Si (Fd-3m), interstitial N at the Frank partial of interstitial type, Burgers vector 1/3⟨111⟩, line along ⟨110⟩, fault plane (111), core structure: 5/7 ring, with every atom fourfold, one defect per 15.4 Å of line; r²SCAN (remark: this method missed its lab check); E_b to the dislocation (q = 0, E_b > 0 attractive): 2.34 eV; E_b to the dislocation (q = +1, E_b > 0 attractive): 2.34 eV; E_b to the dislocation (q = -1, E_b > 0 attractive): 2.15 eV
cubic GaAs (No. 216), Cu_i at the As-terminated core of the 30° Shockley partial, Burgers vector 1/6⟨112⟩, line along ⟨110⟩, glide plane (111), core structure: glide set, with its core atoms paired along the line, one defect per 16.0 Å of line; HSE06 on r2SCAN geometries (remark: the same calculation in r2SCAN missed its lab check in Si; includes the potential of a charged line, which depends on the cell); defect–dislocation interaction energy, attraction counted as positive, Fermi energy 0.12 eV above the valence band edge: 0.04 eV; defect–dislocation interaction energy, attraction counted as positive, Fermi energy 0.93 eV above the valence band edge: 1.63 eV
hexagonal SiC (No. 186), substitutional S on the C site at the Si core of the basal 30° Shockley partial dislocation, 4H polytype, Burgers vector 1/3⟨1-100⟩, line along ⟨11-20⟩, glide plane (0001), core structure: glide set, with its core atoms paired along the line, one defect per 12.3 Å of line; r²SCAN (remark: this method missed its lab check in Si); E_b to the dislocation (q = +2, E_b > 0 attractive): 0.83 eV; E_b to the dislocation (q = +1, E_b > 0 attractive): 0.98 eV; E_b to the dislocation (q = 0, E_b > 0 attractive): 1.03 eV
hexagonal GaN (No. 186), Ti replacing Ga at an edge-type threading dislocation with an a-type Burgers vector, Burgers vector 1/3⟨11-20⟩, line along [0001], glide plane (1-100), core structure: 5/7 ring, one defect per 10.4 Å of line; HSE06 on r2SCAN geometries (remark: the same calculation in r2SCAN missed its lab check in Si; the core shifts or is rebuilt, so it depends on the defects' spacing); E_b to the dislocation (q = +1, E_b > 0 attractive): 0.27 eV
Mo (Im-3m), Al on Mo's site at the 1/2⟨111⟩ 71° mixed dislocation, Burgers vector 1/2⟨111⟩, line along ⟨111⟩, glide plane (110), one defect per 8.1 Å of line; RPBE on PBEsol geometries (remark: the same calculation in r2SCAN missed its lab check in other metals); defect–dislocation binding energy, positive for attraction: 0.42 eV